Computed values

Q: What does HSE06 on r2SCAN geometries give for an O atom (bonded to 4 In; 2.57 Å from the defect) at an O vacancy holding one H (charge -1; as H on metal; the missing O was bonded to 3 In and 1 Ga; nearest metals In at 1.8 Å, Ga at 1.9 Å, In at 2.4 Å, In at 2.8 Å and In at 3.4 Å) in amorphous 10:1:1 indium-gallium-zinc oxide (remark: such values missed their lab check; a learned potential made the glass; it may ionize in a larger cell; metals trap two of the electrons, and in HSE06 such forms are almost never as stable as charge +1)?
A: The ¹⁷O quadrupolar coupling constant C_Q is -3.63 MHz.

Q: What does PBEsol give for the band of the antisymmetric Ge-Si stretch of SiH2 bonded to two Ge (one mode per cell) at the reacting site before the step SiH2* → Si* + H2(g) (bridging the two atoms of one dimer (Ge and Ge)) on otherwise H-covered Si(001)-2×1, with its top layer of Ge (2.4 nm² cell)?
A: The d_avg of the bonds involved in the stretching mode is 2.347 angstrom.

Q: What does harmonic transition-state theory on optB88-vdW//rev-vdW-DF2 give for the formation of CoCl* and Cl* from CoCl2* on the Al/Co-terminated CoAl(110) slab with CH3CH(CH2)CH3 preadsorbed at a surface density of 3.3 nm⁻² (0.91 nm² cell) (remark: the same calculation in rev-vdW-DF2 missed its lab check on clean surfaces' barriers; the saddle has no imaginary mode on a rigid slab; the barrier may be too low, as DFT didn't follow the whole path)?
A: The log₁₀ of the forward rate constant k_f (s⁻¹) at 200 °C is 10.7, the log₁₀ of the forward rate constant k_f (s⁻¹) at 300 °C is 11.0, the log₁₀ of the forward rate constant k_f (s⁻¹) at 400 °C is 11.2, the base-10 logarithm of the per-site reverse rate constant in s⁻¹ at 300 °C and unit coverages is 2.0 and the log10 of the reactive sticking coefficient at 300 °C, neglecting site blocking by the layer is 0.0.

Q: What does LAK ΔSCF on r2SCAN geometries give for an O atom (neighbours In at 2.13 Å (which has 6 O), In at 2.17 Å (6 O), In at 2.17 Å (5 O); 2.62 Å from the defect) at an O vacancy holding two H (charge 0; as two H on metals; the missing O was bonded to 2 In and 2 Zn; nearest metals Zn at 2.1 Å, In at 2.3 Å, In at 2.5 Å, In at 3.0 Å and Zn at 3.3 Å) in amorphous InZnO_x (In/Zn = 2/1) (remark: not checked against measurements; a learned potential made the glass; includes a lasting rearrangement of the glass)?
A: The oxygen 1s core-level binding energy minus its mean value in the film without defects is -0.86 eV.

Q: What does PBEsol (partly with r2SCAN force constants) + T-matrix and Boltzmann transport give for Co(Zn) in zincite (ZnO) (neutral, 3 unpaired electrons, 1e20 defects/cm³) (remark: the same calculation in r2SCAN missed its lab check; leaves out scattering by the defect's spin or reorientation; the change in the bonds probably reaches beyond the atoms calculated; the longest shear waves are probably too slow; sensitive to a small gap between the defect's levels)?
A: The ⟨τ_ph-def⁻¹⟩ at 0.5 THz (mass difference only) is 0.00012 ns⁻¹ and the ⟨τ_ph-def⁻¹⟩ at 1 THz (mass difference only) is 0.0019 ns⁻¹.

Task: estimate the r2SCAN result for an O atom (bonded to 2 In, 1 Ga and 1 Zn; 3.01 Å from the defect) at an O vacancy with one H 3.1 Å away (charge -1; as H on metal; the missing O was bonded to 1 Ga and 2 Zn; the metals nearest to the vacant site are Zn at 1.6 Å, Ga at 1.6 Å, Zn at 2.2 Å, Zn at 2.6 Å and In at 3.3 Å) in amorphous In-Ga-Zn oxide (In:Ga:Zn = 2:1:1) (remark: not checked against measurements; a learned potential made the glass; the structure isn't a minimum in HSE06; it may ionize in a larger cell; metals trap two of the electrons, and in HSE06 such forms are almost never as stable as charge +1; without the cell's charged background, about 0.2 eV higher per unit of positive charge; with the core hole its sign may differ).
Answer: initial-state oxygen 1s core-electron binding energy minus its mean value in the film without defects -0.10 eV and initial-state O 1s core-level binding energy shift relative to the same atom in the defect-free structure -0.01 eV

Q: What does r2SCAN+rVV10//rev-vdW-DF2 give for dissociation of adsorbed cyclo[C(O)CCH2CHCHCCHCH] into cyclo[C(O)CCHCHCHCCHCH]* and H* on Rh(100) (remark: the same calculation in rev-vdW-DF2 missed its lab check)?
A: The activation barrier relative to the adsorbed reactant is 0.81 eV.

Task: estimate the HSE06 result for Ru(i) in bromellite (BeO) (in the lowest form on its migration path) (remark: a rival form or path lies close; not checked against measurements).
Answer: charge-state +1 relaxation volume, Fermi level pinned to the valence band edge 22.2 Å3 and relaxation volume of the defect with charge +1, electron chemical potential at the CBM 30.2 Å3

Q: What does HSE06 give for Au(Al) in alpha-Al2O3 (charge 0, spin 1, about C3 symmetry, nucleus: Au with 6 O at 2.06 to 2.16 Å, part of the defect and with the most spin) (remark: transition-metal guests' couplings missed their lab check; the orbital term is left out, and may be large)?
A: The isotropic HFCC of gold-197 is -149 MHz and the ¹⁹⁷Au hyperfine anisotropy parameter (A_∥ − a_iso)/2 is -1.61 MHz.

Task: estimate the RPBE//rev-vdW-DF2 result for AlH(CH3)2F* + RuF4* → Ru(CH3)F4* + AlH(CH3)F* on RuAl(110) (Al/Ru termination) (remark: this method puts whole depositions too far uphill).
Answer: ΔE_r (each adsorbed species calculated separately) -0.53 eV

Task: estimate the HSE06 + transition-state theory with a kT/h prefactor result for an O vacancy near the interface of Al2O3 on In-terminated InP(001) (5.8 Å into the amorphous Al2O3 from interface 1, the upper cation-terminated (001) face of InP against Al2O3, total charge +1, reaction: H in the O vacancy → the vacancy + H on a nearby anion) (remark: one path at one site in one model; not checked against measurements).
Answer: lg(k_f/s⁻¹), ZPE-corrected, at 125 °C -15.3 and lg(k_f/s⁻¹), ZPE-corrected, at 400 °C -3.5

Task: estimate the optB88-vdW on rev-vdW-DF2 geometries result for an ordered monolayer of the carboxylic acid C12H25NO2 (R-COOH → RCOO* + H*, R = 11-aminoundecyl, H* on a surface anion) on bare monoclinic WO3(001) (remark: not checked against measurements; a small difference, which magnifies errors; at one density or more, protons moved, so the layer isn't quite the equation's product).
Answer: reaction energy per additional molecule as coverage goes from 1.84 to 3.69 nm⁻² (negative if favourable) -2.9 eV

Q: What does ωB97M-V/SMD//B3LYP-D4 give for TS1 of Si-N scission by H3PO4(aq) (silicon nitride modeled as the cluster SiF3-NHSiH3) (4 further explicit waters, etchant at 1 mol/L, associative path; at this point: Si-O forms)?
A: The Si–N(leaving group) Wiberg bond index is 0.86, the IAO-derived charge of the silicon center is 2.04 e, the IAO partial charge of the leaving nitrogen atom is -1.20 e and the Wiberg bond order (WBO) of the forming silicon–oxygen bond is 0.10.

Task: estimate the ωB97M-V/SMD//B3LYP-D4 result for the second intermediate in the aqueous cleavage of the Si-Si bond of Si(OH)3-Si(OH)3 (a cluster model of silicon) by F⁻ (3 further explicit waters, etchant at 1 mol/L, associative path; at this point: with the bond broken and a new group on the center).
Answer: IAO-derived charge of the silicon center 1.98 e, IAO partial charge of the leaving silicon atom 0.81 e and Si-F WBO (newly formed bond) 0.61

Q: What does HSE06 on r2SCAN geometries give for bulk Si (Fd-3m) containing Cd_Si defects at a site fraction of 1.56% (7.7×10²⁰ cm⁻³) (periodic array of neutral dopants, at the undoped r2SCAN lattice, no spin-orbit coupling) (remark: not checked against measurements; its carriers are neither clearly free nor bound; the valence band edge is ill-defined)?
A: The computed average position of the spin-majority impurity-derived gap band with respect to the valence band top is 0.05 eV, the computed minimum energy E_min of the impurity-derived majority-spin gap states (vs. VBM) is -0.21 eV, the computed in-gap IB maximum, E_max − E_v (majority spin) is 0.27 eV, the filling fraction of the dopant-induced majority-spin band in the gap is 100 %, the dopant (Cd) contribution to the spin-majority defect band in the gap is 13 % and the in-gap IB weight on the NN atoms of Cd (majority spin, ↑) is 24 %.

Task: estimate the r2SCAN result for the (Si(Hf) + La(Zr)) complex in ordered Hf0.5Zr0.5O2 (Pc) (polar orthorhombic phase, Hf and Zr in alternate (001) planes, charge -1, C1 symmetry, local vibrational mode: the highest of 3, mainly a stretch of O-Si) (remark: its lab check passed, but had no case like this).
Answer: Δω_harm (²⁸Si→³⁰Si at defect Si) -7.2 cm-1 and harmonic isotopic shift on replacing ¹⁶O with ¹⁸O at a site 1.66 Å from the defect's Si -24.0 cm-1

Q: What does r2SCAN+rVV10//rev-vdW-DF2 give for dissociation of adsorbed MoO2 into MoO* and O* on Si-terminated Mo5Si3(110) (remark: this method puts whole depositions too far uphill)?
A: The ΔE_r (each adsorbed species calculated separately) is -0.25 eV.

Task: estimate the PBEsol on r2SCAN geometries result for V migration by the vacancy mechanism in Ni2Al3 (P-3m1) (on Ni's site, paired with a vacancy of Ni, rich limits set by the pure elements or spontaneous vacancies, ignoring other compounds) (remark: the same calculation in r2SCAN missed its lab check; an upper bound; diffusion in real samples may be far faster).
Answer: Q with thermal equilibrium vacancies (Ni-rich limit) 3.68 eV and Q with thermal equilibrium vacancies (Al-rich limit) 2.12 eV

Q: What does r2SCAN ΔSCF give for Au(Zn) in zinc-blende ZnS (charge -1, atom: Zn with 4 S at 2.28 to 2.35 Å, 3.8 Å from the defect) (remark: such values missed their lab check, which had only other elements)?
A: The E_B(Zn 2p) − E_B(Zn 2p, perfect crystal) is -0.49 eV, the initial-state contribution to the Zn 2p core-level shift relative to the perfect crystal is -0.46 eV and the screening contribution to the Zn 2p binding-energy shift with respect to the pristine crystal is -0.03 eV.

Task: estimate the r2SCAN+rVV10//rev-vdW-DF2 result for the reaction CH3CH(CH3)OH* → CH3CH(CH3)O* + H* on Ru(0001) precovered with 1.3 PhEt per nm² (1.59 nm² cell, PhEt: ethylbenzene) (remark: the same calculation in rev-vdW-DF2 missed its lab check on clean surfaces' barriers; the clean surface's cell may differ in width).
Answer: transition-state destabilisation relative to the clean surface, both energies referenced to the gas (positive = less stable) 0.01 eV

Task: estimate the RPBE result for GB diffusion of Co in the Σ5 (310)[001] symmetric tilt GB of fcc Ir (remark: the same calculation in r2SCAN missed its lab check).
Answer: substitutional Co energy relative to the most stable Co site there 0.00 eV and E(Co interstitial or interstitialcy) − E(most stable Co state there) 0.63 eV

Q: What does r2SCAN ΔSCF on r2SCAN+rVV10 geometries give for a Cl atom (in ClH2Si; bonded to Si) of the adsorbed product of the step SiH2Cl2 → SiH2Cl* + Cl* on clean Ta(110) surface (coverage 0.81 per nm²) (remark: not checked against measurements; the product may have lower forms)?
A: The ΔBE(Cl 2p3/2) vs. Cl bonded to Si in SiH2Cl2(g) (adsorbate-free surface work function Φ added) is -2.42 eV, the Cl 2p3/2 BE shift, initial-state part (adsorbate-free surface WF added, reference: Cl bonded to Si in gas-phase SiH2Cl2) is 0.05 eV and the Cl 2p3/2 BE shift due to final-state effects, referenced to Cl bound to Si in SiH2Cl2 vapor (WF of the adsorbate-free surface added to the BE) is -2.47 eV.

Task: estimate the ωB97M-V/C-PCM//B3LYP-D4 result for the cleavage of the Zr–O bond of the zirconium silicate cluster model Zr(OSiH3)2(OH)-OSiH3 by HF2⁻ in water (3 further explicit waters, etchant at 1 mol/L, a path on which the metal first binds the new group) (remark: this method missed its lab check; includes the metal's uptake of water; the metal may hold too few waters; forms with a further bridge, which can be much lower, were left out).
Answer: ΔG of INT3 vs. separated reactants (bond intact, new ligand other than H2O on the metal, 25 °C) -97.3 kJ/mol, ΔG‡ of TS4 (Zr–O bond scission) measured from the separated reactants at 25 °C -55.2 kJ/mol and ΔG_PC relative to isolated reactants (T = 25 °C) -96.7 kJ/mol

Q: What does HISS give for C on Si's site next to Ge on Si's site in β-Si3N4 (P63/m) (net spin 1 μB at charge +1 and 0 μB at charge 0, in a metastable form at charge 0) (remark: one vibration describes it poorly; from an extrapolated curve; such barriers missed their lab check, and real ones can be far lower)?
A: The classical hole capture barrier at charge 0 from the configuration coordinate diagram is 0.14 eV and the E_b (Marcus), hole capture, q = 0 is 0.04 eV.

Q: What does PBEsol on r2SCAN geometries give for Cd migration by the vacancy mechanism in ZrC (Fm-3m) (on Zr's site, paired with a vacancy of Zr, rich limits set by the pure elements or spontaneous vacancies, ignoring other compounds) (remark: the same calculation in r2SCAN missed its lab check; an upper bound; a lower path may be missing; diffusion in real samples may be far faster)?
A: The Q with thermal equilibrium vacancies (Zr-rich limit) is 9.20 eV and the Q with thermal equilibrium vacancies (C-rich limit) is 8.23 eV.

Task: estimate the r2SCAN result for the (Zn(In) + Si(In)) complex in cubic In2O3 (charge 0, C1 symmetry, local vibrational mode: the 3rd highest of 4 found about its light atoms) (remark: its lab check passed, but had no case like this; the structure may be metastable in r2SCAN).
Answer: Δω_harm (²⁸Si→³⁰Si at defect Si) -7.7 cm-1 and harmonic isotopic shift on replacing ¹⁶O with ¹⁸O at a site 1.69 Å from the defect's Si -22.4 cm-1

Task: estimate the HSE06 result for the nitrogen vacancy with an added oxygen atom near the interface of Si3N4 deposited on the polar faces of GaN (1.2 Å into the amorphous Si3N4 from interface 1, the Ga face, (0001), of GaN against Si3N4) (remark: one site in one model; not checked against measurements).
Answer: ΔE_rxn for passivation at E_F = (E_C + E_V)/2 of GaN (molecular O2 reservoir, negative = exothermic) -5.99 eV and passivation reaction energy (negative if exothermic) from H2O, releasing H2 (Fermi level at mid-gap of GaN) -3.37 eV

Task: estimate the PBEsol on HSE06 geometries result for a vanadium atom occupying a Ti lattice site in rutile TiO2 (P42/mnm) (charge 0, spin 1/2, about C2v symmetry, nucleus: O with 1 V at 1.73 Å and 2 Ti at 2.11 to 2.12 Å, 1.73 Å from the atom with the most spin) (remark: its structure isn't quite that of the measured centre).
Answer: ¹⁷O hyperfine coupling (A_xx + A_yy + A_zz)/3 5.29 MHz, A_dip(¹⁷O) (A∥ = A_iso + 2A_dip) 2.34 MHz, ¹⁷O NQCC 0.66 MHz and spin density integrated over the atom's Voronoi cell -0.041 electrons

Q: What does RPBE give for a single titanium adatom at the B-type step edge, with its triangular microfacet, on gold (111) (remark: the same calculation in r2SCAN+rVV10 missed its lab check on barriers; the adatom is metastable, as it's lower once it enters or rearranges the surface)?
A: The E_a for hopping on the upper terrace is 0.123 eV.

Task: estimate the r2SCAN+rVV10 result for a Hf atom (in C8H24HfN4; bonded to 4 N, and to Cl of the surface) of reacted Hf(NMe2)4 (turned into C8H24ClHfN4 (with Cl from the slab, on Si)) on Si0.5Ge0.5(100)-(2×1), with one Cl on each dimer atom (coverage 0.82 per nm²) (remark: one random arrangement of the alloy; other products may be lower).
Answer: Hf-N bond length (min) 1.99 angstrom, longest Hf-N bond distance 2.54 angstrom, d(Hf–Cl_surf) 2.53 angstrom and height z (z = 0 at the top heavy atom of the adsorbate-free surface) 1.9 angstrom

Task: estimate the TASK result for O-vacancy defect near the interface of an amorphous HfO2 film on amorphous Al2O3 (0.9 Å into the amorphous Al2O3 from interface 1, at a site bonded to 2 Al + 1 Hf) (remark: one site in one model; a metastable level in HSE06; the same calculation in HSE06 missed its lab check).
Answer: thermodynamic charge-state transition energy (+1/0) measured from the valence band top of amorphous HfO2 2.98 eV

Task: estimate the r2SCAN-D4//rev-vdW-DF2 result for the sublimation Ba2(C9H19N4)4(s) → Ba2(C9H19N4)4(g) (C9H19N4 has SMILES CC(=CC(C)=NN(C)C)[N-]N(C)C) (molecular crystal, space group P-1, 1 formula unit per primitive cell) (remark: the same calculation in rev-vdW-DF2 missed its lab check on differences between like compounds).
Answer: electronic sublimation energy (no vibrational corrections) 201.0 kJ/mol, enthalpy of sublimation at 298 K 197.7 kJ/mol and dispersion component (D4) of the static energy of sublimation 140.0 kJ/mol